{"formula": "Al2O3/GaN(0001)", "case": "Al atom (bonded to 5 O at 1.82 to 2.05 Å; 2.2 Å from the defect's centre; 2.1 Å into the amorphous Al2O3 from the interface at the Ga face (0001) of GaN) at an O vacancy (charge 0; 1.1 Å into the amorphous Al2O3 from the interface at the Ga face (0001) of GaN) in a stack", "xc": "PBEsol ΔSCF on HSE06 geometries", "remark": "atoms' shifts narrowly missed their lab check; one small model of the interface; the glass has partly ordered; the frozen core made Al's shifts 12% off in test molecules", "Al 2p chemical shift from the average binding energy in the bulk-like region of the amorphous Al2O3 in the absence of the defect [eV]": 0.04, "initial-state (IS) core-level shift ΔE_IS of Al 2p, with the mean binding energy inside the defect-free amorphous Al2O3 taken as zero [eV]": 0.37, "final-state contribution to the Al 2p core-level shift relative to the mean line inside defect-free amorphous Al2O3 [eV]": -0.33}
{"formula": "pristine Mo(110)", "case": "band of the in-plane vibration of H bonded to three Mo (mixed with the up-and-down vibration of H bonded to three Mo; the lower in wavenumber of 2 such; one mode per cell) at the reacting site after the step AlHMe2 → AlMe2* + H*, 1.1 nm² supercell", "xc": "rev-vdW-DF2", "remark": "such values missed their lab check in r2SCAN+rVV10; the product may have lower forms", "wave number (harmonic) [1/cm]": 651}
{"formula": "Si(111):Cl with one Cl per top Si", "case": "etch step Cl(g) → Cl (on the site's own Si), with the surface's Si-Si and Si-Si (the named bond) parted, and Si-Cl formed (the first reaction of Cl• near the Si-Si back bond of (*Si)2SiCl2; once the site has reacted with 1 Cl2), surface unit cell of 1.15 nm²", "xc": "r²SCAN+rVV10", "remark": "an adsorbed atom starts beneath the surface; includes the strain of a crowded layer", "Si-Cl separation at the saddle point (bond formed in the reaction) [Å]": 2.76, "lower bound on the barrier's imaginary frequency along the reaction coordinate at the transition state [1/cm]": 210}
{"formula": "amorphous Ga2O3", "case": "Ga atom (neighbours O at 1.90, 1.91, 1.97 and 2.05 Å; H at 1.57 Å; nearest metal Ga at 3.04 Å; 1.57 Å from the defect) at interstitial H (charge -1; as H on metal; nearest metals Ga at 1.6 Å, Ga at 2.5 Å, Ga at 3.0 Å, Ga at 3.2 Å and Ga at 3.3 Å)", "xc": "LAK ΔSCF on r²SCAN geometries", "remark": "not checked against measurements; a learned potential made the glass; usually not the lowest form at this charge; includes a lasting rearrangement of the glass; without the cell's charged background, about 0.2 eV higher per unit of positive charge", "Ga 2p core-level binding energy shift relative to the Ga average in the defect-free film [eV]": -0.66}
{"formula": "corundum (Al2O3)", "case": "Hf_{Al} defect, 1×10²⁰ cm⁻³ of defects in the -1 charge state, neglecting phonon-carrier scattering", "xc": "PBEsol (partly with r²SCAN force constants) + T-matrix and Boltzmann transport", "remark": "the same calculation in r2SCAN missed its lab check on dopants that give free carriers; the defect's scattering is probably a little low", "average rate of phonon scattering by defects at 2 THz from bond-stiffness changes alone [ns⁻¹]": 2.2, "average rate of phonon scattering by defects at 3 THz from bond-stiffness changes alone [ns⁻¹]": 14, "average rate of phonon scattering by defects at 4 THz from bond-stiffness changes alone [ns⁻¹]": 75, "average rate of phonon scattering by defects at 6 THz from bond-stiffness changes alone [ns⁻¹]": 200, "average rate of phonon scattering by defects at 8 THz from bond-stiffness changes alone [ns⁻¹]": 170, "average rate of phonon scattering by defects at 12 THz from bond-stiffness changes alone [ns⁻¹]": 190}
{"formula": "amorphous In-Ga-Zn-O (In:Ga:Zn = 1:3:6)", "case": "O atom (bonded to 3 Zn; 3.11 Å from the defect) at an O vacancy holding one H (charge -1; as H on metal; the missing O was bonded to 2 Ga and 1 Zn; nearest metals Ga at 1.7 Å, Zn at 1.9 Å, Ga at 2.5 Å, Zn at 3.2 Å and Ga at 3.3 Å)", "xc": "HSE06 on r²SCAN geometries", "remark": "such values missed their lab check; a learned potential made the glass; it may ionize in a larger cell; metals trap two of the electrons, and in HSE06 such forms are almost never as stable as charge +1", "C_Q(¹⁷O) [MHz]": 4.71}
{"formula": "α-cristobalite SiO2(101) with 2.4 OSiMe3 and 2.4 OH per nm²", "case": "surface O atom (bonded to H and Si, and to Al of the adsorbate; 3.4 Å below the adsorbate-free surface's top heavy atom) beside intact adsorbed AlMeCl2, coverage 0.61 per nm²", "xc": "r²SCAN+rVV10", "remark": "one of several forms of this termination", "length of the O–H bond [Å]": 0.97, "length of the O–Si bond [Å]": 1.70, "O–Al bond length to the adsorbate [Å]": 1.92}
{"formula": "HfF4(-111) surface", "case": "reaction HfCl* + 3 F* → Hf vacancy + HfF3Cl(g) at a top Hf atom (originally bonded to 6 F), surface unit cell of 1.78 nm²", "xc": "HSE06-D3(BJ)//r²SCAN+rVV10", "remark": "not checked against measurements", "energy to desorb the etch product [eV]": 2.78}
{"formula": "InAs(110) clean surface", "case": "reaction N2H4 → NHNH2* + H* (dissociative adsorption), surface cell area 1.57 nm²", "xc": "r²SCAN+rVV10", "difference in zero-point energy between the transition state and the adsorbed state [eV]": -0.20, "zero-point energy correction to the transition-state energy relative to the separated reactants [eV]": -0.12, "ZPE shift of the initial-state adsorption energy (before reaction) [eV]": 0.07, "ΔE_ZPE of the product state, referenced to the separated reactants [eV]": -0.10}
{"formula": "OH-terminated amorphous InGaZnO4 (6.9 OH nm⁻²)", "case": "Cl atom (in Cl2Zr; bonded to Zr, and to Ga of the surface) of the adsorbed product of the step O-H* + O-ZrCl3* → (O)2ZrCl2* + HCl (earlier: ZrCl4 binds at O-H and loses Cl as HCl), surface coverage 0.86 nm⁻²", "xc": "PBEsol ΔSCF on r²SCAN+rVV10 geometries", "remark": "its lab check passed, but had no case like this; one small patch, and a learned potential made the glass; the surface is metastable, as it has a lower form; the product may have lower forms", "binding energy E_b of the chlorine 2p3/2 level with respect to the vacuum level of the surface without adsorbates (calibrated to one measured line) [eV]": 203.33}
{"formula": "zincblende GaAs", "sg": "F-43m, cubic", "case": "Ga_{As}-Vac_{As}, total spin moment of 1 μB in the -2 charge state and 0 μB in the -3 charge state, with a metastable structure in the -2 charge state", "xc": "DD-r²SCAN", "remark": "one charge is never the lowest (negative U); the same atoms are lower as another defect; such values missed their lab check", "reorganisation energy λ for q = -2, starting at the q = -3 equilibrium geometry [eV]": 0.15, "HR factor, q = -2, starting at the q = -3 geometry": 11, "ħΩ (charge -2, -2/-3 configuration coordinate) [meV]": 13, "reorganisation energy λ for q = -3, starting at the q = -2 equilibrium geometry [eV]": 0.20, "HR factor, q = -3, starting at the q = -2 geometry": 13, "ħΩ (charge -3, -2/-3 configuration coordinate) [meV]": 15}
{"formula": "SnO2 (amorphous)", "case": "reaction Sn-O + H2O → Sn-OH + H-O of one molecule with one Sn-O bond, bond selected as typical, Sn–O distance 2.04 Å, first shell of 7 O for the attacked Sn and 3 Sn for the leaving O, Sn–O–Sn angles involving the bond 109°, 133°", "xc": "rev-vdW-DF2 on r²SCAN+rVV10 geometries", "remark": "not checked against measurements; a learned potential made the glass; other bonds change too; the search is unsure in glasses with a metal", "energy of the molecular precursor state relative to the gas-phase molecule plus the empty glass [eV]": 0.76}
{"formula": "gaseous Hf(NHtBu)(OMe)3", "case": "name: (tert-butylamido)trimethoxohafnium", "xc": "ωB97M-V//ωB97X-D3(BJ)", "E(cation, optimized) − E(cation, neutral geometry) [eV]": -0.59}
{"formula": "Mo5Si3 film grown by thermal ALD from successive MoCl4, SiHCl3 and H2 exposures, in that order, on Si-terminated Mo5Si3(110)", "case": "doses: 10 Pa for 2 s then 100 Pa for 10 s then 100 Pa for 10 s, with 5 s purges", "xc": "a mean-field microkinetic model on RPBE//rev-vdW-DF2 (worse than guessing on published processes)", "remark": "this model missed its lab check; some by-products' volatility is assumed; self-limited growth, off the film's composition", "net Mo growth per cycle at 300 °C [atoms/nm²]": 0.27, "net Si growth per cycle at 300 °C [atoms/nm²]": 0.010}
{"formula": "one Au adatom on strained Cu(111) (ε_xx = ε_yy = +3%)", "xc": "r²SCAN+rVV10", "nearest-neighbour distance to Cu at the preferred adsorption site [Å]": 2.50, "h_ad at the global-minimum site (zero at the clean surface's outermost atom) [Å]": 1.95, "QTAIM (Bader) charge at the minimum-energy site [e]": -0.36, "size of the adatom's Hirshfeld spin moment at its lowest-energy binding site [μB]": 0.00, "energy of the hcp hollow relative to the fcc hollow [eV]": 0.024}
{"formula": "magnesium and silicon co-doped AlN, hexagonal BN-like polymorph with planarity enforced, 8.33% and 8.33% of cation sites respectively", "case": "Al40Mg4Si4N48 SQS supercell, one configuration, coherent with wurtzite (0001) at 0% biaxial strain", "xc": "r²SCAN+rVV10", "remark": "not checked against measurements", "cell length a [Å]": 3.109, "unit-cell parameter c [Å]": 4.407}
{"formula": "gaseous Pt(CO)3(PH3)", "case": "name: tricarbonyl(phosphine)platinum", "xc": "CCSD(T)//ωB97X-D3(BJ)", "remark": "not checked against measurements", "vertical IP [eV]": 8.45, "ionization energy (adiabatic) [eV]": 7.73, "adiabatic electron affinity for forming the anion as weakly bound fragments [eV]": 0.75, "anion VDE (anion is a weakly bound complex of fragments) [eV]": 1.36}
{"formula": "GaN(10-10), with one NH2 on each top Ga and one H on each top N, after adsorbing 4.1 HF per nm²", "case": "removal of one surface atom as NH3(g), 0.99 nm² cell", "xc": "r²SCAN+rVV10", "remark": "not checked against measurements; an upper bound", "removal energy at the easiest site found, with any ligands taken from the surface [eV]": 0.62}
{"formula": "(0001) surface of β-Si3N4 with NH2 and NH coverages of 6.0 and 6.0 nm⁻²", "case": "surface N atom (bonded to H and Si, and to Si of the adsorbate; accepting an H bond from N, donating an H bond to N; 0.1 Å above the adsorbate-free surface's top heavy atom) beside the adsorbed product of the step N-H* + SiH(NMe2)3 → N-Si(NMe2)3* + H2, surface coverage 0.67 nm⁻²", "xc": "r²SCAN on r²SCAN+rVV10 geometries", "remark": "the product may have lower forms", "Bader effective charge of nitrogen in the ground state [e]": -2.01, "final-state Bader charge of N, including the core-hole charge [e]": -1.59}
{"formula": "monoclinic HfO2", "sg": "P2_1/c, monoclinic", "case": "Cd_{Hf} defect, charge -1, spin 1/2, about C1 symmetry, nucleus: O with 3 Hf at 2.13 to 2.20 Å and 1 Cd at 2.35 Å, 2.67 Å from the atom with the most spin", "xc": "HSE06", "remark": "this charge is never the stable one", "¹⁷O isotropic hyperfine coupling constant [MHz]": -4.53, "anisotropic ¹⁷O hyperfine coupling constant b (A∥ = a + 2b) [MHz]": -5.42, "C_Q(¹⁷O) [MHz]": -0.75, "electric field gradient asymmetry parameter": 0.67, "spin density integrated over the atom's Voronoi cell [electrons]": 0.029, "integrated s spin density inside the atomic PAW sphere [electrons]": 0.001}
{"formula": "reaction Al(N(CH3)2)2(acac)* → Al(N(CH3)2)(acac)* + N(CH3)2* on Al/Cu-terminated θ-CuAl2(101)", "case": "acac: acetylacetonate", "xc": "RPBE//rev-vdW-DF2", "intrinsic activation energy of the surface step, from the adsorbed reactant [eV]": 0.03, "apparent activation energy relative to the gas-phase reactant [eV]": -0.19}
{"formula": "Ti_3 on clean β-Mo2N(001)", "case": "lowest-energy isomer identified, without surface reaction", "xc": "r²SCAN+rVV10", "remark": "this method missed its lab check; the slab's magnetism may be an artefact", "energy gain per atom on clustering of isolated adatoms (positive if clustering is favourable) [eV]": 0.39}
{"formula": "gaseous TaF4(OiPr)", "case": "name: tetrafluoro(isopropoxo)tantalum", "xc": "G0W0@ωB97X-D3(BJ)//ωB97X-D3(BJ)", "remark": "not checked against measurements", "vertical ionization energy from occupied level 13 (counted from the HOMO, degenerate levels as one) [eV]": 16.6, "vertical ionization energy from occupied level 14 (counted from the HOMO, degenerate levels as one) [eV]": 16.8, "vertical ionization energy from occupied level 15 (counted from the HOMO, degenerate levels as one) [eV]": 17.1, "vertical ionization energy from occupied level 16 (counted from the HOMO, degenerate levels as one) [eV]": 17.8, "vertical ionization energy from occupied level 17 (counted from the HOMO, degenerate levels as one) [eV]": 20.7, "vertical ionization energy from occupied level 18 (counted from the HOMO, degenerate levels as one) [eV]": 23.5}
{"formula": "clean wz-ZnO(10-10) surface", "case": "ordered monolayer of the sulfonic acid C8H18O3S (R-SO3H → RSO3* + H*, R = octyl, H* on a surface anion), Γ = 2.39 molecules nm⁻², 2/cell", "xc": "r²SCAN+rVV10 on rev-vdW-DF2 geometries", "remark": "this kind of calculation missed its lab check; such changes were mostly too negative", "coating-induced vacuum level shift without band bending [eV]": 0.32}
{"formula": "H diffusion along the coincidence interface of Mo(110) with two sheets of graphene", "case": "16:22 surface unit cell match, twist angle 6.2°, graphene strain -0.1% and -2.6%", "xc": "RPBE+D4", "remark": "the same calculation in r2SCAN missed its lab check; an idealized interface; its electronic state is unsure; its dispersion energy is unsure", "E_seg relative to the most stable bulk Mo site (negative = bound) [eV]": -0.79}
{"formula": "one Y interstitial in carbon-doped oxide (SiCOH) with one in four bridges being CH2", "case": "charge state q = 0, lowest-energy site per supercell, averaged over supercells", "xc": "r²SCAN+rVV10 on r²SCAN geometries", "remark": "not checked against measurements; the glass is a bond-switching model", "E_sol vs. bulk Y [eV]": 0.74, "solution energy referenced to the isolated Y atom [eV]": -3.60}
{"formula": "amorphous InZnO_x (In/Zn = 1/2)", "case": "Zn atom (bonded to 4 O; 3.77 Å from the defect) at interstitial H (charge -1; as a hydroxyl; nearest metals Zn at 2.2 Å, Zn at 2.2 Å, Zn at 2.6 Å, In at 2.7 Å and In at 2.9 Å)", "xc": "r2SCAN", "remark": "not checked against measurements; a learned potential made the glass; it may ionize in a larger cell; metals trap two of the electrons, and in HSE06 such forms are almost never as stable as charge +1; without the cell's charged background, about 0.2 eV higher per unit of positive charge; with the core hole its sign may differ", "initial-state contribution to the Zn 1s binding energy shift from the average over Zn atoms in the defect-free film [eV]": -0.18, "initial-state chemical shift of the Zn 1s XPS binding energy from the same atom's defect-free value [eV]": -0.34}
{"formula": "Si3Ge (P-4m2) with Ga on 0.694% of the Si sites (2.5×10²⁰ cm⁻³)", "case": "ordered alloy, periodic array of neutral dopants, site beside 2 Si and 2 Ge, at the undoped r2SCAN lattice, site symmetry mm2, no spin-orbit coupling", "xc": "LAK on r²SCAN geometries", "remark": "not checked against measurements; another form is close in energy, and other methods may prefer it", "ratio of doped to pristine band group velocity at the Fermi level, with supercell folding corrected for": 0.97, "unfolded-band spectral weight at k_F [%]": 92, "gallium admixture in the band at the Fermi energy [%]": 2.7, "projection of the pristine host band onto the atom the dopant replaces, at the Fermi surface [%]": 0.5}
{"formula": "amorphous In-Ga-Zn-O (In:Ga:Zn = 2:1:1)", "case": "O atom (bonded to 2 In and 1 Zn; 2.60 Å from the defect) at an O vacancy holding one H (charge -1; as H on metal; the missing O was bonded to 2 In and 1 Ga; nearest metals In at 2.0 Å, In at 2.1 Å, Ga at 2.1 Å, Zn at 2.7 Å and Zn at 3.2 Å)", "xc": "r2SCAN", "remark": "such values missed their lab check; a learned potential made the glass; it may ionize in a larger cell; metals trap two of the electrons, and in HSE06 such forms are almost never as stable as charge +1", "C_Q(¹⁷O) [MHz]": 4.96, "quadrupolar asymmetry parameter η_Q": 0.48}
{"formula": "4H-SiC", "sg": "P6_3mc, hexagonal", "case": "Be_{Si}-O_{i}, 4H polytype, charge -1, spin 1/2, on the quasi-cubic site of Si, about Cs symmetry, nucleus: Si with 4 C at 1.81 to 1.88 Å, 1.81 Å from the atom with the most spin, mean of 2 alike", "xc": "PBEsol on HSE06 geometries", "remark": "the isotropic part lacks core polarization", "isotropic HFCC of ²⁹Si [MHz]": 25.8, "²⁹Si anisotropic hyperfine parameter b (with A∥ = a + 2b) [MHz]": 0.73}
{"formula": "near-interfacial H_i defect in an a-La2O3/a-SiO2 stack", "case": "4.0 Å from interface 1 in a-La2O3, bonded to 1 O for q = +2 and to 2 La for q = -1, E_F at the VBM of a-La2O3, relative to H2 molecules", "xc": "r2SCAN", "remark": "one site in one model; not checked against measurements", "formation energy (q = +1) [eV]": -2.61}
{"formula": "ZrN(100)-supported Re_2 cluster (bare support)", "case": "most stable flat-lying geometry", "xc": "r²SCAN+rVV10", "minimum Re–Re distance within the cluster [Å]": 2.37, "shortest distance to a surface N atom [Å]": 1.99, "overall charge state of the cluster from Bader charge analysis [e]": -0.97, "μ_spin(cluster), Hirshfeld [μB]": 2.8, "E_adh (vs. isolated cluster at its as-adsorbed geometry, positive if bound) [eV]": 7.61}